Computed values

We ran HSE06 ΔSCF on r²SCAN+rVV10 geometries on a Zr atom (in C7H10NZr; bonded to N and 6 C, and to 2 O of the surface) of the adsorbed product of the step O-Zr(C5H5)(NMe2)2* → O-Zr(C5H5)(NMeCH2)* + HNMe2 (earlier: ZrCp(NMe2)3 binds at O-H and loses NMe2 as HNMe2) on surface-hydroxylated m-ZrO₂(1̄11) (4.5 OH_br/nm²) (adsorbate coverage of 0.75 per nm²) (remark: its lab check passed, but had no case like this; its calibration, in a metal, may not carry over; the product may have lower forms; less sure for a transition metal in a compound) and found that its Zr 3d5/2 binding energy (referenced to the vacuum level of the adsorbate-free surface, calibrated to one measured line) is 184.76 eV.